First-principles data

Q: What does r2SCAN meta-GGA give for Rb₂TlMgF₅ (space group Immm, no. 71)?
A: The electron effective mass along a is 0.83 mₑ, the c-axis electron effective mass is 0.94 mₑ and the effective mass of electrons along the crystallographic b axis is 1.1 mₑ.

Task: estimate the r²SCAN+rVV10 result for TbBrCl₂ (space group C2/m, no. 12).
Answer: effective mass of electrons along the crystallographic b axis 0.80 mₑ, electron m* at 2° relative to [101] 0.82 mₑ and electron m* at 6° relative to [10−1] 2.8 mₑ

Q: What does r2SCAN meta-GGA give for Sr6N3ClF2 (space group P-3m1)?
A: The electron eff. mass (ab plane) is 0.39 mₑ and the c-axis electron effective mass is 0.62 mₑ.

Task: estimate the r²SCAN+U result for CoP₄O₁₁ (space group P2₁/c, no. 14).
Answer: electron effective mass along a 14 mₑ

Task: estimate the r²SCAN+rVV10 result for Tl₂Sn(BO₃)₂ (space group R-3m, no. 166).
Answer: electron eff. mass (ab plane) 0.51 mₑ and c-axis electron effective mass 1.1 mₑ

Q: What does r²SCAN+U give for Na₂LiMnF₆ (space group P2₁/c, no. 14)?
A: The electron effective mass at 8° from the c axis is 19 mₑ and the effective mass of electrons along the crystallographic b axis is 32 mₑ.

Q: What does r2SCAN meta-GGA give for Li₂LaPuO₂Se₂ (space group P4mm, no. 99)?
A: The electron eff. mass (ab plane) is 4.5 mₑ.

Task: estimate the r²SCAN+rVV10 result for K₂Ba₂O₃ (space group C2/m, no. 12).
Answer: electron m* at 26° relative to [101] 0.37 mₑ, effective mass of electrons along the crystallographic b axis 0.77 mₑ and electron m* at 10° relative to [10−1] 0.80 mₑ